DFT results

Crystal & Space group & Method & Result \\
\hline
MnICl & P2$_1$/m & r2SCAN+U+rVV10 & modulus of the Mn atomic spin moment with SO coupling 4.48 μ_B \\
Cs$_2$ReBr$_6$ (cesium rhenium bromide) & Fm$\bar{3}$m & r2SCAN+rVV10 & modulus of the Re atomic spin moment with SO coupling 1.93 μ_B \\
V-W-Fe compound V$_5$W$_2$Fe & I4/mmm & r2SCAN & modulus of the Fe atomic spin moment with SO coupling 2.06 μ_B \\
Tl$_2$Pu$_2$Cl$_7$ (thallium plutonium chloride) & Cmmm & r2SCAN+rVV10 & modulus of the Pu atomic spin moment with SO coupling 4.96 μ_B; total spin magnetic moment with spin-orbit coupling 10.72 μB per formula unit \\
K$_2$Co$_3$AcF$_{12}$ (potassium cobalt actinium fluoride) & R$\bar{3}$ & r2SCAN+U & modulus of the Co atomic spin moment with SO coupling 2.82 μ_B; total spin magnetic moment with spin-orbit coupling 9.99 μB per formula unit \\
Tl$_2$PaNpO$_6$ (thallium protactinium neptunium oxide) & I4/mmm & r2SCAN & modulus of the Np atomic spin moment with SO coupling 1.65 μ_B; total spin magnetic moment with spin-orbit coupling 1.85 μB per formula unit \\
ScCm$_2$TaO$_7$ & Imma & r2SCAN & Cm spin moment magnitude (with SOC) 6.15 μ_B \\
EuSbO2Cl & Cmcm & r2SCAN & modulus of the Eu atomic spin moment with SO coupling 6.73 μ_B; total spin magnetic moment with spin-orbit coupling 6.98 μB per formula unit \\
Fe-Pt-Zn compound FePt$_2$Zn & Pmmm & r2SCAN & modulus of the Fe atomic spin moment with SO coupling 3.38 μ_B; modulus of the Pt atomic spin moment with SO coupling 0.27 μ_B; total spin magnetic moment with spin-orbit coupling 3.81 μB per formula unit \\
NiMn2Te3 & P21/m & r2SCAN+rVV10 & modulus of the Ni atomic spin moment with SO coupling 0.53 μ_B; modulus of the Mn atomic spin moment with SO coupling 4.03 μ_B \\
Rb3PuF6 & C2 & r2SCAN & modulus of the Pu atomic spin moment with SO coupling 4.21 μ_B; total spin magnetic moment with spin-orbit coupling 4.86 μB per formula unit \\
FeTaTe4 & Pmn21 & r2SCAN+rVV10 & modulus of the Fe atomic spin moment with SO coupling 1.93 μ_B; modulus of the Ta atomic spin moment with SO coupling 0.17 μ_B \\
Rb$_3$AgPu$_2$S$_6$ (rubidium silver plutonium sulfide) & C2/m & r2SCAN+rVV10 & modulus of the Pu atomic spin moment with SO coupling 3.82 μ_B \\
V$_2$BaSbO$_8$ & P$\bar{3}$ & r2SCAN+U & modulus of the V atomic spin moment with SO coupling 0.21 μ_B; total spin magnetic moment with spin-orbit coupling 0.85 μB per formula unit \\
PaI$_2$Br$_2$ & Pbam & r2SCAN+rVV10 & modulus of the Pa atomic spin moment with SO coupling 0.76 μ_B; total spin magnetic moment with spin-orbit coupling 0.90 μB per formula unit \\
CsUSe$_2$ (cesium uranium selenide) & P6$_3$/mmc & r2SCAN+rVV10 & modulus of the U atomic spin moment with SO coupling 2.52 μ_B; total spin magnetic moment with spin-orbit coupling 2.89 μB per formula unit \\
MnTh2N3 & Immm & r2SCAN & modulus of the Mn atomic spin moment with SO coupling 2.37 μ_B \\
NaCaNpCl$_6$ (sodium calcium neptunium chloride) & P$\bar{3}$1c & r2SCAN+rVV10 & modulus of the Np atomic spin moment with SO coupling 3.55 μ_B; total spin magnetic moment with spin-orbit coupling 3.87 μB per formula unit \\
Rb2K3WO6 & C2/m & r2SCAN & modulus of the O atomic spin moment with SO coupling 0.16 μ_B; total spin magnetic moment with spin-orbit coupling 1.00 μB per formula unit \\
LaPuBr$_5$ (lanthanum plutonium bromide) & P2$_1$/m & r2SCAN+rVV10 & modulus of the Pu atomic spin moment with SO coupling 5.08 μ_B; total spin magnetic moment with spin-orbit coupling 5.86 μB per formula unit \\
UNaCs$_2$OF$_5$ & I4mm & r2SCAN+U & modulus of the U atomic spin moment with SO coupling 1.44 μ_B; total spin magnetic moment with spin-orbit coupling 1.93 μB per formula unit \\
MnPaSe$_3$ (manganese protactinium selenide) & Cmcm & r2SCAN & modulus of the Mn atomic spin moment with SO coupling 4.28 μ_B; modulus of the Pa atomic spin moment with SO coupling 0.79 μ_B \\
Ba$_2$CuWO$_6$ (barium copper tungsten oxide) & I4/mmm & r2SCAN+U & modulus of the Cu atomic spin moment with SO coupling 0.73 μ_B \\
PuBrF & P4/nmm & r2SCAN & modulus of the Pu atomic spin moment with SO coupling 5.03 μ_B \\
Cu$_4$Tl$_3$NaTe$_2$O$_{12}$ & C2/m & r2SCAN & modulus of the Cu atomic spin moment with SO coupling 0.65 μ_B \\
Ni$_3$Na$_3$IO$_8$ & R$\bar{3}$m & r2SCAN+U & modulus of the Ni atomic spin moment with SO coupling 1.68 μ_B; total spin magnetic moment with spin-orbit coupling 6.00 μB per formula unit \\
MnTl$_2$Br$_4$Cl$_2$ & I4/mmm & r2SCAN+U+rVV10 & modulus of the Mn atomic spin moment with SO coupling 3.32 μ_B \\
Ra$_3$Yb$_4$O$_9$ (radium ytterbium oxide) & R32 & r2SCAN & modulus of the Yb atomic spin moment with SO coupling 0.85 μ_B; total spin magnetic moment with spin-orbit coupling 3.66 μB per formula unit \\
Gd-Ag-Sn compound GdAgSn & P6$_3$mc & r2SCAN & modulus of the Gd atomic spin moment with SO coupling 7.12 μ_B \\
V-Ru-Ir compound VRu$_3$Ir & P2$_1$/m & r2SCAN & modulus of the V atomic spin moment with SO coupling 0.55 μ_B; total spin magnetic moment with spin-orbit coupling 0.43 μB per formula unit \\
Co$_2$SbAs & Pmmn & r2SCAN & modulus of the Co atomic spin moment with SO coupling 0.62 μ_B \\
CsNaNpTe3 & P21/m & r2SCAN+rVV10 & modulus of the Np atomic spin moment with SO coupling 3.11 μ_B \\